| Compound | Space group | System | Theory | Remark | Result |
|---|---|---|---|---|---|
| bare tetragonal SrTiO3(001), TiO2-ended | - | ordered monolayer of the phosphonic acid C8H19O3P (R-PO(OH)2 → RPO3H* + H*, R = octyl, H* on a surface anion), grafting density 2.2 molecules/nm², 2 per simulation cell | rev-vdW-DF2 | - | gauche defect count of the molecular tails 0 per cell; average number of bonds to the surface 2 per molecule; mean bonding distance between oxygen in the molecule and titanium in the surface 1.98 Å |
| wurtzite gallium nitride | - | complex formed by Sc on the Ga site and B on the Ga site (ScGa–BGa), charge +1, Cs symmetry, local vibrational mode: the 4th highest of 8, mostly of atoms other than the defect's B, in a phonon gap | r2SCAN | its lab check passed, but had no case like this | Δω_harm (¹⁴N → ¹⁵N at an N site 1.49 Å from the defect B) -8.1 cm^-1 |
| *CH3NCH → *CH3NC + *H over Ni(111) | - | - | harmonic transition-state theory on rev-vdW-DF2 | this method missed its lab check on barriers | log10(k_1/s⁻¹), forward step, T = 200 °C 6.9; log10(k_1/s⁻¹), forward step, T = 300 °C 8.1; log10(k_1/s⁻¹), forward step, T = 400 °C 9.0; log10(k_rev/s⁻¹) at 300 °C, per site at unit coverages 3.8 |
| pristine (-111) facet of m-HfO2 | - | O atom (bonded to C and Al, and to Hf of the surface) of intact adsorbed AlMe2(OiPr), θ = 0.76 nm⁻² | r2SCAN+rVV10 | - | interatomic distance between bonded O and C atoms 1.45 Å; interatomic distance between bonded O and Al atoms 1.85 Å; O–Hf(surf) bond length 2.18 Å; height z (z = 0 at the top heavy atom of the adsorbate-free surface) 0.8 Å |
| a Si dangling bond (backed by two Si and one Ge) near the interface of SiO2 on Si0.5Ge0.5(001) strained to Si | - | 0.8 Å into the Si0.5Ge0.5 from interface 2, total charge 0, reaction: Si-H + HF → Si-F + H2 | RPBE + transition-state theory with a kT/h prefactor | one path at one site in one model; not checked against measurements | log10(k_reverse [s⁻¹]) at 125 °C, incl. ZPE -6.5; log10(k_reverse [s⁻¹]) at 400 °C, incl. ZPE 1.7 |
| gas-phase ligand-exchange reaction Co(CH2CHCH2)(CO)3 + TiCl4 → CoCl(CO)3 + Ti(CH2CHCH2)Cl3 | - | - | r2SCAN-D4//ωB97X-D3(BJ) | not checked against measurements | 298 K enthalpy of the transition structure for elementary step 2 of 2 on the singlet PES relative to infinitely separated reactants 140.7 kJ/mol |
| a-In–Ga–Zn–O with cation ratio In:Ga:Zn = 1:1:4 | - | O atom (bonded to 1 In, 1 Ga and 1 Zn; 3.71 Å from the defect) at interstitial H (charge -1; as a hydroxyl; nearest metals Ga at 2.5 Å, Zn at 2.6 Å, Zn at 2.6 Å, Zn at 2.9 Å and Ga at 2.9 Å) | r2SCAN | such values missed their lab check; a learned potential made the glass; it may ionize in a larger cell; metals trap two of the electrons, and in HSE06 such forms are almost never as stable as charge +1 | nuclear quadrupole coupling constant C_Q of ¹⁷O 4.02 MHz; η_Q 0.27 |
| C diffusion along the coincidence interface of Cu(111) with C-terminated 3C-SiC(-1-1-1) | - | domain-matched at 13:9 surface unit cells, 13.9° twist, SiC carrying strains of -1.4% and -1.4% | r2SCAN | this method missed its lab check; an idealized interface | total activation energy for diffusion along [-101] 1.19 eV; total activation energy for diffusion along [1-21] 1.19 eV; activation energy in the easiest direction minus the bulk value 0.03 eV; lowest grain-boundary diffusion activation energy relative to bulk, including the segregation energy -0.28 eV |
| Si0.5Ge0.5(100)-(2×1), with one H on each dimer atom | - | etch step H(g) → H (on its neighbour Si), with the surface's Ge-Si parted (the first reaction of H• near the Ge-Si back bond of (*Si)2GeH2; once the site has reacted with 1 H2), near the site: one Si atom starts bonded to Si at 2.36, Ge at 2.38, Ge at 2.39, Ge at 2.40 Å, 1.22 nm² cell | r2SCAN+rVV10 | one random arrangement of the alloy | bond distance of the new Si–H bond in the final state 1.51 Å |
| reaction [Sc(H2O)7]³⁺ + C6H5O7³⁻ = [Sc(C6H5O7)(H2O)4] + 3 H2O in water | - | ligand, in any protonation state: citrate | r2SCAN-D4/SMD//B3LYP-D4 with 12 explicit outer waters | the same calculation in ωB97M-V/SMD missed its lab check; the method's mean absolute error on like measurements is 2.9 log units | log₁₀ K_bind (25 °C) 19.9 |
| amorphous In-Ga mixed oxide with a molar In-to-Ga ratio of 1:1 | - | O atom (neighbours Ga at 1.89 Å (which has 4 O), Ga at 1.93 Å (4 O), Ga at 1.94 Å (4 O); 2.34 Å from the defect) at an O vacancy (charge 0; the missing O was bonded to 2 In and 2 Ga; nearest metals In at 2.0 Å, Ga at 2.0 Å, Ga at 2.4 Å, In at 2.9 Å and In at 3.4 Å), broadened by 1 eV, energy scale aligned to the experimental peak of ZnO | r2SCAN with a full core hole | such values missed their lab check; a learned potential made the glass | O K-edge absorption onset at a cross section of 0.25 Mb 532.48 eV; absorption-weighted mean photon energy ⟨E⟩ at the O K edge from 528 to 548 eV 538.44 eV; energy position of peak 1 of 3 in the O K-edge X-ray absorption near-edge structure 534.5 eV; O K-edge photoabsorption peak location (no. 2 of 3) 537.8 eV; O K-edge photoabsorption peak location (no. 3 of 3) 542.1 eV |
| aluminum-assisted abstraction MoCl5* + Al* → MoCl4* + AlCl* on Mo(110) precovered with 14.3 Al per nm² | - | cell cross-section 1.12 nm^2 | optB88-vdW//rev-vdW-DF2 | the same calculation in rev-vdW-DF2 missed its lab check on clean surfaces' barriers; a lower path, on which other bonds change too, may exist; the clean surface's value is doubtful | transition-state destabilization relative to the clean surface, both energies referenced to the gas (positive = less stable) 2.83 eV |
| copper | Fm-3m, #225 | ordered alloy formed by replacing 1 out of every 16 Cu atoms with S, Cu15S, no net charge, symmetry Im-3m, stretched along [110], other stresses zero | PBEsol | - | true tensile stress at 1% strain 1.21 GPa; true tensile stress at 2.5% strain 2.59 GPa; true tensile stress at 5% strain 4.04 GPa; true tensile stress at 6.2% strain 4.32 GPa; true tensile stress at 7.5% strain 4.48 GPa; true tensile stress at 8.8% strain 4.45 GPa |
| a-In–Ga–Zn–O with cation ratio In:Ga:Zn = 2:3:1 | - | O atom (bonded to 2 In and 1 Ga at 1.84 to 2.21 Å), defect-free quenched configuration #6 | r2SCAN | such values missed their lab check; a learned potential made the glass | nuclear quadrupole coupling constant C_Q of ¹⁷O 5.59 MHz; η_Q 0.58 |
| first transition state in the aqueous cleavage of the Si-H bond of Si(SiH3)(OH)2-H (a cluster model of silicon) by F⁻ with NH4⁺ | - | 3 further explicit waters, etchant at 1 mol/L, its parts already together, associative path; at this point: Si-F forms | B3LYP-D4/C-PCM | - | Si-H bond distance (bond to the leaving group) 1.480 Å; absolute value of the imaginary frequency 55 cm^-1; d(Si–F) of the forming bond 2.343 Å; angle between the forming bond and the leaving-group bond 79 deg |
| sinoite (disilicon dinitride oxide) | - | Sb on the Si site (SbSi), total spin moment of 0 μB in the -1 charge state and 1 μB in the -2 charge state | HISS | one charge is never the lowest (negative U); the same atoms are lower as another defect | ΔQ (-1/-2) 4.88 amu^½ Å; max. atomic displacement, -1/-2 0.57 Å |